DFT results

According to MACE-MPA-0 (machine-learned potential), NdIrAuSi3 (space group P-6m2) has a formation energy per atom of -0.42 eV/atom. According to GGA-PBEsol, Sr2ZrHfO6 (space group P4/mmm) has a formation energy per atom of -3.36 eV/atom. At the LDA level, Ba2AgAuAs2 (space group P-6m2) shows a formation energy per atom of -0.90 eV/atom. At the GGA-PBE level, SrAsFeSnO6 (space group R3) shows a formation energy per atom of -1.62 eV/atom. According to PW91, NaLiGe2 (space group C2) (remark: doubtful: it includes the strain energy of another functional's geometry) has a formation energy per atom of -0.10 eV/atom. At the PET-MAD-S 1.6 (machine-learned potential) level, LiAlPBr (space group P63mc) shows a formation energy per atom of -0.31 eV/atom. According to PET-MAD-S 1.6+D3(BJ) (machine-learned potential), HfZr3S2Se6 (space group Pm) has a formation energy per atom of -1.65 eV/atom. According to r²SCAN, TaWC2 (space group R-3m) (remark: doubtful: it includes the strain energy of another functional's geometry) has a formation energy per atom of -0.24 eV/atom. At the GGA-PBEsol level, SnHf3C2Ge2 (space group Pmm2) shows a formation energy per atom of 0.16 eV/atom. At the LDA level, CaPbNb2O6 (space group Amm2) (remark: doubtful: it includes the strain energy of another functional's geometry) shows a formation energy per atom of -2.70 eV/atom. At the GGA-PBE level, K8SeO3 (space group Pm-3m) shows a formation energy per atom of -0.98 eV/atom. According to vdW-DF-cx, Sn3C2Ge (space group Cm) (remark: doubtful: it includes the strain energy of another functional's geometry) has a formation energy per atom of 0.69 eV/atom.